Computed values

At the HSEsol level, the (11-20) face of potassium praseodymium sulfide KPrS2 in R-3m, No. 166 (slab thickness = 4.1 Å) shows a net magnetic moment μ of 0.50 Bohr magnetons per atom.
According to r2SCAN+D3(BJ)-ATM, the point defect Br_S (next to 1 Ag, 2 Y and 1 Zr) in yttrium silver zirconium sulfide YAgZrS4 in Imma, No. 74 (1/16 substitution) has a substitution energy of 0.14 eV.
According to PET-OMat-S (machine-learned potential), the point defect Ir_Pt (next to 3 Hf, 1 In and 8 Pt) in intermetallic HfPt4In in P2_1/m, No. 11 (1/16 substitution) has a substitution energy of 0.64 eV.
According to SG4, the neutral point defect V_S (site 3 of 3) in Zn2SSe in P1, No. 1 (supercell size: 36 atoms) has a theoretical maximum gap around the Fermi energy of 1.365 eV and a theoretical HOMO-LUMO energy gap ΔEHL of 1.365 eV.
At the LDA level, H3InNF3 in Aem2 (remark: doubtful: it includes the strain energy of another functional's geometry) shows a formation enthalpy of -1.72 eV atom⁻¹.
According to PET-MAD-S 1.6+D3(BJ) (machine-learned potential), the (010) face of HgPb2S2I2 in C2/m, No. 12 (slab thickness = 11.1 Å) has a surface formation energy of 0.35 J/m².
At the DSH level, the magnesium cadmium zinc selenide MgCd2ZnSe4 in P-42m, No. 111 shows a theoretical maximum gap around the Fermi energy of 2.669 eV and a theoretical HOMO-LUMO energy gap ΔEHL of 2.669 eV.
According to LDA, the (100) face of iridium silicide Ir2Si in Pnma, No. 62 (slab thickness = 13.1 Å) has a WF of 5.22 eV.
According to LDA, the (11-20) face of calcium zirconium phosphide CaZrP2 in R3m, No. 160 (slab thickness = 7.6 Å) (remark: doubtful: the gap is so narrow that the bands may be crossed or inverted) has a theoretical smallest valence-to-conduction band gap at the same k-point of 0.243 eV.
At the HSE06 level, a (101) slab of intermetallic MnFe2Al3 (approximately 8 Å thick, {310} in cubic notation, with cadmium replacing the outermost aluminum) shows a density of states within about 0.2 eV of the Fermi energy of 0.260 states/eV per atom, a spin polarization near the Fermi level of -14.51 % and a maximum atom-resolved spin moment of 4.015 Bohr magnetons.
At the LDA level, intermetallic NbW4Mo5 in P4/mmm, No. 123 shows a density of states within about 0.2 eV of the Fermi energy of 0.599 states/eV per atom.
At the HISS+SOC level, the (100) surface of IrPt in P4/nmm (6.8 Å film) shows a theoretical energy band gap of 0.00 eV.
According to PBEsol, intermetallic V8Ni in I4/mmm, No. 139 has a formation enthalpy of -0.08 eV atom⁻¹.
According to MS1, a neutral Ni vacancy (13-fold site) in Ni6In2C in P4/mmm (36-atom cell, from the pure elements) (remark: doubtful: it includes the strain energy of another functional's geometry) has an energy of formation of 0.98 eV.
At the r2SCAN0 level, the neutral point defect V_Y in potassium yttrium scandium telluride K2YScTe4 in P2/m, No. 10 (supercell size: 32 atoms) (remark: doubtful) shows a M_tot per cell of 1 Bohr magnetons.
According to r2SCAN+D4, the neutral point defect V_Ba in SrBa2B2O6 in C2/m, No. 12 (33-site supercell, all Δμ = 0 relative to the elemental phases) (remark: doubtful: it includes the strain energy of another functional's geometry) has an energy of formation of 8.66 eV.
At the WC level, the barium calcium yttrium oxide BaCaY4O8 in F-43m, No. 216 shows a Hill shear modulus of 40.76 GPa, a Hill-averaged Young's modulus of 109.4 GPa, a maximum zone-centre vibrational frequency of the computational cell of 573.0 cm⁻¹, a ν_VRH of 0.342, a polycrystalline longitudinal sound velocity of 5.990 km s⁻¹ and a S-wave velocity of the polycrystalline material of 2.934 km s⁻¹.
At the HSE06 level, Pb substituting for Cu in LaCuZr2N4 in P21/m (1 in 4) shows a theoretical maximum gap around the Fermi energy of 0.744 eV and a theoretical HOMO-LUMO energy gap ΔEHL of 0.000 eV.
At the HSE06 level, Mg2Ca2SiGe in Imma, No. 74 shows a formation enthalpy of -0.51 eV atom⁻¹.
According to vdW-DF-cx, the neutral point defect V_H (site 3 of 4) in H8CdCuO4Cl4 in P-1, No. 2 (supercell size: 36 atoms) has a M_tot per cell of 1 Bohr magnetons and a maximum atom-resolved spin moment of 0.522 Bohr magnetons.
At the PBEsol level, intermetallic IrZn8 in I4/mmm, No. 139 shows a B0 of 120 GPa.
According to HSE06, the neutral point defect V_Al in intermetallic ZnGa8Al2 in P4/mmm, No. 123 (supercell size: 33 atoms) has a density of states within about 0.4 eV of the Fermi energy of 0.341 states/eV per atom.
According to r2SCAN, Pb4Rh4Ti3HfLi4 in P-43m, No. 215 (remark: doubtful) has a harmonic mean of the directional hole effective masses of 0.753 m_0.
At the HSE06 level, the magnesium zirconium tin oxide Mg2ZrSnO6 in R3, No. 146 shows a theoretical maximum gap around the Fermi energy of 5.807 eV and a theoretical HOMO-LUMO energy gap ΔEHL of 5.807 eV.
According to r2SCAN, intermetallic MgZr2Au3 in P4/mmm, No. 123 has a volume per atom of 18.9 Å3/atom.
At the PBEsol level, the point defect Al_P in Ag3PSe4 in Pmn2_1, No. 31 (1/4 substitution) shows a substitution energy of -1.09 eV.
At the r2SCAN level, the neutral point defect V_Sc (site 5 of 5) in intermetallic MgSc14Hf in P4/mmm, No. 123 (supercell size: 32 atoms) shows a density of states within about 0.4 eV of the Fermi energy of 1.625 states/eV per atom.
According to HSE06, the (110) surface of Ba2Nb2O7 in C2/m (6.2 Å film) has an average nearest-neighbor distance ⟨dNN⟩ of 1.959 angstrom, a z_max − z_min of the slab's atomic positions of 4.695 angstrom and a shortest nearest-neighbor distance of 1.800 angstrom.
At the PBEsol level, PtCuAl in F-43m shows a C44 of 6.25 GPa, a ν_VRH of 0.477, a polycrystalline longitudinal sound velocity of 3.943 km s⁻¹, a S-wave velocity of the polycrystalline material of 0.820 km s⁻¹ and an elastic-constant Debye temperature TD of 110.2 K.
At the MACE-MPA-0 (machine-learned potential) level, the neutral point defect C_N (site 2 of 5) in WNb6C2N5 in P1, No. 1 (28-site supercell, all Δμ = 0 relative to the elemental phases) shows an energy of formation of 1.37 eV.
At the LDA level, the neutral point defect Al_Hf in intermetallic Hf2RuAl3 in R-3m, No. 166 (supercell size: 24 atoms) shows a density of states within about 0.4 eV of the Fermi energy of 0.736 states/eV per atom.
At the EAM (force field) level, intermetallic TiCu2Ag6 in Immm, No. 71 shows a S-wave velocity of the polycrystalline material of 1.982 km s⁻¹ and an elastic-constant Debye temperature TD of 262.3 K.